[r²SCAN] Cs2F4O2Re in #12: magnetic moment = 0.11 μ_B/atom
[r2SCAN+rVV10] Cl6CsPu2 in #12: magnetic moment = 1.22 μ_B/atom
[r²SCAN] VAu3Al in P-1: magnetic moment = 0.00 μ_B/atom
[r²SCAN] Al2Cu4HfSr in #187: magnetic moment = 0.06 μ_B/atom
[r²SCAN] LiCuPu2O8 in Cmmm: magnetic moment = 0.00 μ_B/atom
[r2SCAN+U] Cl6FrPu2 in #12: magnetic moment = 1.22 μ_B/atom
[r²SCAN] Ba4NbO12Pd3 in #166: magnetic moment = 0.05 μ_B/atom
[r²SCAN] H6MgNiRb2 in #164: magnetic moment = 0.00 μ_B/atom
[r²SCAN] CeLa2NiPt2Sn3 in #38: magnetic moment = 0.00 μ_B/atom
[r2SCAN+rVV10] Br4F2OsTl2 in #12: magnetic moment = 0.00 μ_B/atom
[r²SCAN] Fe3MgP2 in #12: magnetic moment = 0.01 μ_B/atom
[r²SCAN] Ga2V6Zn in #2: magnetic moment = 0.00 μ_B/atom